{"compound": "Bi2InSbTe6", "space_group": "Pm", "system": "sheet, 1 layer", "method": "HSE06 hybrid DFT", "theoretical minimum direct energy gap [eV]": 1.313}
{"compound": "NaI", "space_group": "Fm-3m", "system": "(110) surface, 11.3 Å film", "method": "r2SCAN meta-GGA", "theoretical minimum direct energy gap [eV]": 3.924, "experiment": "bulk NaI (rock salt, Fm-3m): band gap = 5.9 eV (mostly low-temperature values)"}
{"compound": "ScHgGaO4", "space_group": "R3m, No. 160", "system": "(11-20) surface, 8.3 Å thick film", "method": "HSE06 hybrid DFT", "theoretical minimum direct energy gap [eV]": 2.950}
{"compound": "HfZrO4", "space_group": "P21/m", "system": "(010) surface, 3.6 Å film", "method": "DFT (PBEsol)", "theoretical minimum direct energy gap [eV]": 3.716}